Calculated properties

| formula | space group | theory | result |
|---|---|---|---|
| BeSiAsP | Cc | r²SCAN+rVV10 | G-modulus 70 GPa; modulus of elasticity 168 GPa |
| Mn3Co4Ge | Im-3m | r2SCAN | formation enthalpy -0.2 eV atom⁻¹ |